DFT results

We ran HSE on NbB (Pnma) and found that its D(E) averaged from about 0.4 eV below to about 0.4 eV above EF is 0.178 states/eV per atom.
When Mo₂Nb₄Si₃Ge (Amm2) is calculated with GGA-PBEsol, the D(E) averaged from about 0.4 eV below to about 0.4 eV above EF is 0.637 states/eV per atom.